Task: estimate the HSE06 result for cubic ZnCuNiZr [F-43m, no. 216].
Answer: density of states N(E) averaged over approximately E_F ± 0.4 eV 0.574 states/eV per atom